Calculated properties

molybdenum disulfide, PKA on the S sublattice, polytype 2H, knock-on atom with 3 bonds to Mo, 150-atom box at 0 K, r2SCAN+rVV10 cell parameters, knock-on direction roughly 3° from [10$\bar{1}$0] and 65° away from heading toward a bonded neighbor, Mo atom 3.7 Å ahead lying 1.4 Å off the launch axis, initial kinetic energy 15.7 eV, one simulation by r2SCAN molecular dynamics => elapsed time t at peak PE 81.8 fs, recoil atom displacement at peak potential energy 3.55 Å, Mo–Mo distance of closest approach in the simulation cell 2.74 Å, minimum Mo–S pair separation r$_{min}$ attained in the simulation box 2.05 Å, S–S distance of closest approach in the simulation cell 1.79 Å